{"formula": "2H-TaS2", "sg": "P63/mmc", "xc": "mBEEF", "N(E) within ~0.4 eV of E_F [states/eV per atom]": 0.621}
{"formula": "LaCu2Zn2", "sg": "I4/mmm", "case": "Mn substituting for Cu, 1 in 10", "xc": "DFT (PBEsol)", "N(E) within ~0.4 eV of E_F [states/eV per atom]": 0.682, "spin polarisation in the vicinity of the Fermi level [%]": -8.11, "M_tot per cell [μB]": 2.217, "largest single-site spin moment (m_max) [μB]": 2.831}
{"formula": "YZn₂Al₂", "sg": "I4/mmm, No. 139", "xc": "BLYP", "N(E) within ~0.4 eV of E_F [states/eV per atom]": 0.286}
{"formula": "Mg₃Ni₄P₄", "sg": "C2/m, No. 12", "case": "neutral Mg monovacancy (V_Mg) (6-fold site), 33-atom supercell", "xc": "hybrid DFT (HSE06)", "N(E) within ~0.4 eV of E_F [states/eV per atom]": 0.292}
{"formula": "Ni₇Sn₈", "sg": "P2/m, No. 10", "xc": "r²SCAN+rVV10", "N(E) within ~0.4 eV of E_F [states/eV per atom]": 0.383}
{"formula": "MgNi", "sg": "P63/mmc", "xc": "hybrid DFT (HSE06)", "N(E) within ~0.4 eV of E_F [states/eV per atom]": 0.454}
{"formula": "Mg₂Pt₉Ga", "sg": "P4/mmm, No. 123", "case": "neutral Pt monovacancy (V_Pt) (site 1 of 4), 24-atom supercell", "xc": "OFR2", "N(E) within ~0.4 eV of E_F [states/eV per atom]": 0.753}
{"formula": "AuCuSn2", "sg": "P-3m1", "case": "neutral Au vacancy (next to 2 Au and 6 Sn), 36-atom cell", "xc": "r²SCAN+D3(BJ)-ATM", "N(E) within ~0.4 eV of E_F [states/eV per atom]": 0.331}
{"formula": "Sc2AgGa", "sg": "Fm-3m", "case": "neutral Sc-on-Ga antisite, 32-atom cell", "xc": "DFT (r2SCAN)", "N(E) within ~0.4 eV of E_F [states/eV per atom]": 0.924}
{"formula": "Sc₈Ta", "sg": "I4/mmm, No. 139", "xc": "rev-vdW-DF2", "N(E) within ~0.4 eV of E_F [states/eV per atom]": 1.567}
{"formula": "Ca₅Sn₃H", "sg": "Fmmm, No. 69", "case": "Pb replacing Ca (Pb_Ca) (4-fold site), 1-in-20 replacement", "xc": "DFT (r2SCAN)", "N(E) within ~0.4 eV of E_F [states/eV per atom]": 0.371}
{"formula": "Zr3Co2Ga4", "sg": "P-6", "case": "neutral Ga-on-Co antisite (next to 3 Ga and 6 Zr), 27-atom cell", "xc": "r²SCAN+rVV10", "N(E) within ~0.4 eV of E_F [states/eV per atom]": 0.386}
{"formula": "RuFeCoGa", "sg": "F-43m, No. 216", "xc": "DFT (PBEsol)", "N(E) within ~0.4 eV of E_F [states/eV per atom]": 0.797, "spin polarisation in the vicinity of the Fermi level [%]": 23.61, "G_H [GPa]": 87.98, "modulus of elasticity (Hill average) [GPa]": 233.4, "elastic modulus C11 [GPa]": 290.9, "elastic modulus C12 [GPa]": 190.6}
{"formula": "WVS₂Se₂", "sg": "P3m1, No. 156", "case": "neutral S antisite on the W site (S_W) (next to 6 Se), 36-atom supercell", "xc": "r²SCAN+D3(BJ)", "N(E) within ~0.4 eV of E_F [states/eV per atom]": 0.306, "spin polarisation in the vicinity of the Fermi level [%]": -26.79, "M_tot per cell [μB]": 5.774, "largest single-site spin moment (m_max) [μB]": 0.989}
{"formula": "cubic perovskite BaNbO₃", "xc": "WC", "N(E) within ~0.4 eV of E_F [states/eV per atom]": 0.247}
{"formula": "Co₆Cu", "sg": "C2/m, No. 12", "case": "Ru replacing Co (Ru_Co) (next to 10 Co and 2 Cu), 1-in-30 replacement", "xc": "DFT (PBEsol)", "N(E) within ~0.4 eV of E_F [states/eV per atom]": 1.098, "spin polarisation in the vicinity of the Fermi level [%]": -54.19, "M_tot per cell [μB]": 47.24, "largest single-site spin moment (m_max) [μB]": 1.711}